First-principles data

the gas-phase dissociative ionization e⁻ + Sc(OEt)3 → Sc(OEt)2⁺ + OEt + 2 e⁻ was studied in r2SCAN-D4//ωB97X-D3(BJ) (remark: not checked against measurements; a structure keeps a stray imaginary mode), where its reaction threshold energy from thermochemistry at 0 K equals 10.15 eV.

the gas-phase dissociative electron attachment e⁻ + Sn(MeCp)2 → Sn(MeCp) + MeCp⁻ was studied in PBE0-D3(BJ)//ωB97X-D3(BJ) (remark: not checked against measurements), where its reaction threshold energy from thermochemistry at 0 K equals 1.08 eV.

Within CCSD(T)//ωB97X-D3(BJ), the gas-phase dissociative ionization e⁻ + InBr3(NHMe2) → InBr3 + HNMe2⁺ + 2 e⁻ (remark: not checked against measurements) is found to have a reaction threshold energy from thermochemistry at 0 K of 9.79 eV.

the gas-phase ion-pair formation e⁻ + Ti(NHMe)(NMe2)3 → Ti(NHMe)(NMe2)2⁺ + NMe2⁻ + e⁻ was studied in PBE0-D3(BJ)//ωB97X-D3(BJ) (remark: not checked against measurements), where its reaction threshold energy from thermochemistry at 0 K equals 8.51 eV.

the gas-phase dissociative electron attachment e⁻ + La(NH2)(OEt)2 → La(OEt)2 + NH2⁻ was studied in CCSD(T)//ωB97X-D3(BJ) (remark: not checked against measurements), where its reaction threshold energy from thermochemistry at 0 K equals 3.09 eV.

Within PBE0-D3(BJ)//ωB97X-D3(BJ), the gas-phase dissociative electron attachment e⁻ + Ti(CH2Ph)Cl3 → TiCl3⁻ + CH2Ph (remark: not checked against measurements) is found to have a reaction threshold energy from thermochemistry at 0 K of -0.25 eV.

Within B2GP-PLYP-D3(BJ)//ωB97X-D3(BJ), the gas-phase ion-pair formation e⁻ + Pt(CO)3(CNMe) → Pt(CO)3⁺ + CNMe⁻ (as loosely held pieces) + e⁻ (CNMe: methyl isocyanide) (remark: not checked against measurements) is found to have a reaction threshold energy from thermochemistry at 0 K of 9.83 eV.

Within ωB97M-V//ωB97X-D3(BJ), the gas-phase ion-pair formation e⁻ + Cr(CO)4(PMe3) → Cr(CO)3(PMe3)⁻ + CO⁺ + e⁻ (remark: not checked against measurements; a ground state's spin is unsure) is found to have a reaction threshold energy from thermochemistry at 0 K of 15.02 eV.

Within ωB97M-V//ωB97X-D3(BJ), the gas-phase ion-pair formation e⁻ + ZnH(NMe2) → ZnH⁻ + NMe2⁺ (rearranged) + e⁻ (remark: not checked against measurements) is found to have a reaction threshold energy from thermochemistry at 0 K of 7.88 eV.

Within ωB97M-V//ωB97X-D3(BJ), the gas-phase dissociative electron attachment e⁻ + SbMe2(NiPr2) → SbMe2 + NiPr2⁻ (remark: not checked against measurements) is found to have a reaction threshold energy from thermochemistry at 0 K of 1.46 eV.

the gas-phase dissociative electron attachment e⁻ + Ti(NMe2)3(SMe) → Ti(NMe2)3⁻ + SMe was studied in PBE0-D3(BJ)//ωB97X-D3(BJ) (remark: not checked against measurements; a ground state's spin is unsure), where its reaction threshold energy from thermochemistry at 0 K equals 3.24 eV.

Within r2SCAN-D4//ωB97X-D3(BJ), the gas-phase dissociative electron attachment e⁻ + FeCp(SiH3)(CO)2 → Fe(SiH3)(CO)2⁻ (rearranged) + Cp (remark: not checked against measurements; the double hybrid and the other functionals disagree) is found to have a reaction threshold energy from thermochemistry at 0 K of 2.28 eV.

the gas-phase dissociative electron attachment e⁻ + P(NEtMe)2(OH) → P(NEtMe)2⁻ + OH was studied in B2GP-PLYP-D3(BJ)//ωB97X-D3(BJ) (remark: not checked against measurements), where its reaction threshold energy from thermochemistry at 0 K equals 3.58 eV.

Within CCSD(T)//ωB97X-D3(BJ), the gas-phase ion-pair formation e⁻ + SiCl2(SMe) → SiCl2⁻ + SMe⁺ (rearranged) + e⁻ (remark: not checked against measurements) is found to have a reaction threshold energy from thermochemistry at 0 K of 8.60 eV.

Within ωB97M-V//ωB97X-D3(BJ), the gas-phase ion-pair formation e⁻ + PtCl2(tmeda) → PtCl2⁻ + tmeda⁺ + e⁻ (tmeda: tetramethylethylenediamine) (remark: not checked against measurements) is found to have a reaction threshold energy from thermochemistry at 0 K of 6.98 eV.

the gas-phase dissociative electron attachment e⁻ + BPhCl2 → BCl2⁻ + Ph was studied in B2GP-PLYP-D3(BJ)//ωB97X-D3(BJ) (remark: not checked against measurements), where its reaction threshold energy from thermochemistry at 0 K equals 3.91 eV.

Within PBE0-D3(BJ)//ωB97X-D3(BJ), the gas-phase dissociative ionization e⁻ + BMe2(CH2Ph) → BMe(CH2Ph) + CH3⁺ + 2 e⁻ (remark: not checked against measurements) is found to have a reaction threshold energy from thermochemistry at 0 K of 14.31 eV.

Within r2SCAN-D4//ωB97X-D3(BJ), the gas-phase dissociative ionization e⁻ + PtMe2(PMe3) → PtMe2⁺ + PMe3 + 2 e⁻ (remark: not checked against measurements) is found to have a reaction threshold energy from thermochemistry at 0 K of 10.16 eV.

Within ωB97M-V//ωB97X-D3(BJ), PdF(CH3COCHCOCH3) + e⁻ → PdF + [CH3COCHCOCH3]⁺ (rearranged) + 2 e⁻, gas phase (acac: acetylacetonato) (remark: not checked against measurements) is found to have a reaction threshold energy from thermochemistry at 0 K of 10.85 eV.

Within r2SCAN-D4//ωB97X-D3(BJ), the gas-phase dissociative electron attachment e⁻ + MgCl(NEtMe) → Mg(NEtMe)⁻ + Cl (remark: not checked against measurements) is found to have a reaction threshold energy from thermochemistry at 0 K of 3.82 eV.

Within ωB97M-V//ωB97X-D3(BJ), the gas-phase dissociative ionization e⁻ + NbCl5(py) → NbCl4(py)⁺ + Cl + 2 e⁻ (py: pyridine) (remark: not checked against measurements) is found to have a reaction threshold energy from thermochemistry at 0 K of 10.03 eV.

the gas-phase ion-pair formation e⁻ + SeCl(SMe) → SeCl⁻ + SMe⁺ (rearranged) + e⁻ was studied in ωB97M-V//ωB97X-D3(BJ) (remark: not checked against measurements), where its reaction threshold energy from thermochemistry at 0 K equals 7.85 eV.

the gas-phase dissociative electron attachment e⁻ + Zr(iPr)Cl$_{3}$ → ZrCl$_{3}$ + iPr⁻ was studied in CCSD(T)//ωB97X-D3(BJ) (remark: not checked against measurements), where its reaction threshold energy from thermochemistry at 0 K equals 2.98 eV.

Within B2GP-PLYP-D3(BJ)//ωB97X-D3(BJ), the gas-phase dissociative electron attachment e⁻ + Hf(NHtBu)(OMe)3 → Hf(OMe)3 + NHtBu⁻ (remark: not checked against measurements) is found to have a reaction threshold energy from thermochemistry at 0 K of 3.65 eV.